Calculated properties

Ba4Cu3Zn (space group Pmm2, #25) by r²SCAN (remark: doubtful: it relaxed to a cell whose proportions differ from the given one's by over 8%) => atomic volume 35.5 A^3/atom